DFT results

## BaCu2O4 (barium copper oxide) (No. 88), n-type carriers
r²SCAN + spin-orbit coupling results
remark: The undoped crystal's own electrons and holes change the coefficient by 10 μV/K or more up to 10¹⁸ per cm³ at 600 K and up to 10²⁰ at 900 K, and the second set's often at heavier doping and lower temperature too. Those values, of which some even have their sign reversed, hang on the gap, and on giving electrons and holes the same relaxation time. r2SCAN usually makes a gap too narrow. HSE06 gives these bands a gap of 2.22 eV; The electrons are so heavy that they may hop rather than move in bands, which the calculation assumes
900 K Seebeck coefficient when doped to 1e+18 carriers per cubic centimeter: 78 μV/K
900 K Seebeck coefficient when doped to 1e+19 carriers per cubic centimeter: -152 μV/K
900 K Seebeck coefficient when doped to 1e+20 carriers per cubic centimeter: -485 μV/K
900 K Seebeck coefficient when doped to 1e+21 carriers per cubic centimeter: -310 μV/K

## Ca2CuAlO5 (calcium copper aluminum oxide) (No. 46), 600 K
r2SCAN meta-GGA results
lattice thermal conductivity κL: 2.5 W m-1 K-1
κ_lat without phonon-isotope scattering: 2.5 W m-1 K-1
lattice thermal conductivity of a polycrystal with 100 nm grains: 2.2 W m-1 K-1
lattice thermal diffusivity: 0.75 mm²/s
isochoric volumetric heat capacity: 3.31 MJ/(m³ K)
anharmonic phonon linewidth as a percentage of phonon frequency (weighted by heat capacity): 5.9

## K2CoF4 (potassium cobalt fluoride) (No. 12), XPS K 2p3/2 signal
r²SCAN+U results
core-level binding energy referenced to the VBM: 293.93 eV

## intermetallic ZrCuSn2 (No. 129)
r2SCAN meta-GGA results
root-mean-square displacement of Zr along one axis at 0 K: 0.038 angstrom
root-mean-square displacement of Cu along one axis at 0 K: 0.051 angstrom
root-mean-square displacement of Sn along one axis at 0 K: 0.038 angstrom